PBE0-D3(BJ)//ωB97X-D3(BJ) predicts that gaseous BF3 (name: boron trifluoride) (remark: not checked against measurements; the ion is at best metastable) has an adiabatic electron affinity (AEA) of -0.44 eV and an E(neutral) − E(anion) at the anion's equilibrium geometry of 1.08 eV.
ωB97M-V//ωB97X-D3(BJ) gives gaseous TaCl3(OPh) (name: trichloro(phenoxo)tantalum) (remark: not checked against measurements; spin-contaminated) an adiabatic electron affinity (AEA) of 1.86 eV.
ωB97M-V//ωB97X-D3(BJ) predicts that gaseous SnH(AsH3) (name: (arsine)hydridotin) (remark: not checked against measurements) has an adiabatic electron affinity (AEA) of 0.85 eV.
ωB97M-V//ωB97X-D3(BJ) predicts that gaseous B(SiCl3)Cl (name: chloro(trichlorosilyl)boron) (remark: not checked against measurements; a ground state's spin is unsure) has an adiabatic electron affinity (AEA) of 1.77 eV.